r2SCAN+rVV10 run on orthorhombic Cs₂Nb(O₂)F₅(011) in Fmm2, no. 42 finished: specific surface energy = 0.2 J m-2
DFT-r2SCAN run on cubic AgS(210) in F4̄3m, no. 216 finished: specific surface energy = 0.1 J m-2
r2SCAN+rVV10 run on triclinic (C₂H₆)(CH₄)(HCl)₂(PBrF₂) in P1, no. 1, (101)-oriented surface finished: specific surface energy = 0.1 J m-2
DFT-r2SCAN run on Cu2ZnSnSe2S2 in Fmm2, (010) surface (remark: may be polar) finished: specific surface energy = 0.5 J m-2
r2SCAN+rVV10 run on triclinic Li₂Cd₃GeTe₃Se₂S(011) in P1, no. 1 finished: specific surface energy = 0.4 J m-2
DFT-r2SCAN run on orthorhombic CdSbAs(211) in I2₁2₁2₁, no. 24 (remark: perhaps lowered by a distortion) finished: specific surface energy = 0.5 J m-2
DFT-r2SCAN run on rhombohedral TiSi₂C₃(112̄6) in R3m, no. 160 (remark: may be polar) finished: specific surface energy = 2.6 J m-2
r2SCAN+rVV10 run on Y2AgInTe4 in R3m, (0001) surface finished: specific surface energy = 0.2 J m-2
DFT-r2SCAN run on rhombohedral NaLiYScSeS₃(0001) in R3m, no. 160 (remark: may be polar) finished: specific surface energy = 1.2 J m-2
r2SCAN+rVV10 run on GaSe in Pnnm, (120) surface finished: specific surface energy = 0.5 J m-2
DFT-PBEsol run on orthorhombic TiTaB₂(011) in Pmc2₁, no. 26 finished: specific surface energy = 3.6 J m-2
DFT-r2SCAN run on Zr6ReOs2 in Cmcm, (021) surface finished: specific surface energy = 2.0 J m-2
DFT-r2SCAN run on Mg2Ti3O8 in P-1, (101) surface finished: specific surface energy = 1.0 J m-2
DFT-r2SCAN run on monoclinic Si₁₁As₇(101) in P2/m, no. 10 finished: specific surface energy = 0.3 J m-2
r2SCAN+U run on orthorhombic HgNiMn₂O₆(001) in Cmcm, no. 63 finished: specific surface energy = 0.8 J m-2
DFT-r2SCAN run on orthorhombic Mg₂Os₄Si₅(101) in Ibam, no. 72 (remark: perhaps lowered by a distortion) finished: specific surface energy = 1.0 J m-2
DFT-PBEsol run on tetragonal ZnSc₄Ge₃O₄(203) in P4̄m2, no. 115 finished: specific surface energy = 1.0 J m-2
DFT-PBEsol run on cubic ReBe₃(111) in Pm3̄m, no. 221 finished: specific surface energy = 2.3 J m-2
DFT (LDA) run on Sc6Ti2O13 in Amm2, (010) surface finished: specific surface energy = 1.0 J m-2
DFT-r2SCAN run on hexagonal CoBe₂(213̄0) in P6̄2m, no. 189, no spin finished: specific surface energy = 2.7 J m-2
DFT-r2SCAN run on rhombohedral SnSb₄As₃(101̄1) in R3m, no. 160 finished: specific surface energy = 0.3 J m-2
DFT-r2SCAN run on rhombohedral Ti₃Mo₄C₇(011̄2) in R3̄m, no. 166 finished: specific surface energy = 2.9 J m-2
r2SCAN+rVV10 run on Tl4PdI6 in P4/mnc, (212) surface finished: specific surface energy = 0.3 J m-2
DFT-r2SCAN run on tetragonal TaMo₂Si₆(109) in I4/mmm, no. 139 finished: specific surface energy = 2.3 J m-2